Calculated properties

At the HSE06, with the vacuum from r2SCAN+rVV10 level, the (001) surface of MgIn2O2Cl4 (C2/m) (against: CdTe) shows a HSE06 ionisation potential (IP) of 8.93 eV and an EA (HSE06) of 4.26 eV.

At the r2SCAN+rVV10 level, monoclinic Ag1 Ga1 S1 Te1 (Cc) shows a volumetric mass density of 5.53 g/cm³, an energy relative to competing phases of 27 meV/atom and an E_coh of 3.38 eV/atom.

At the DFT code (PBE-D3) level, a ZIF with cadmium centers, nitrogen at ring sites 4 and 5, and fluorine at site 2 shows an ε_static of 2.03, a density (calc.) of 0.899 g/cm³ and a largest cavity diameter of 13.9 Å.

At the VASP (PBE) level, the CoSi2–Si junction (type B, P fraction 1/3 in atomic layer 2, doping density N = 3 × 10²⁰ cm⁻³) shows a ΦBn of 0.0912 eV, a depth of the Fermi level EF inside the slab's energy bands of 0.00 eV and a log10 specific contact resistivity, p-type of -8.55 Ω cm².

According to VASP (PBEsol), diamond (C) containing 10^18.5 B atoms/cm³, synthesized in 10^−1 bar of hydrogen at 1700 °C and subsequently heat-treated at 600 °C (remark: hydrogen from H2 or its compound with the anion, whichever gives it the lower chemical potential) has a log₁₀ of the valence-band hole concentration in cm⁻³ of 17.19, an acceptor energy level of 0.253 eV, a solid solubility as log10(atoms/cm³) of 20.32 and a supersaturation expressed as a chemical potential difference of -1.46 eV.

According to VASP (PBEsol with hybrid band edges), CuInSe2:Zn ([Zn] = 10^18 cm⁻³, growth temperature 900 °C, anion share 1, Cu share 1) has a log₁₀ of the valence-band hole concentration in cm⁻³ of 17.76 and a supersaturation expressed as a chemical potential difference of -0.923 eV.

At the r2SCAN+U level, orthorhombic Na1 O6 Te1 V1 (Ima2) shows a cell volume per atom of 14.5 Å3/atom.

According to r2SCAN, tetragonal As1 P2 Rh6 (I4/mmm) has a cell volume per atom of 14.4 Å3/atom.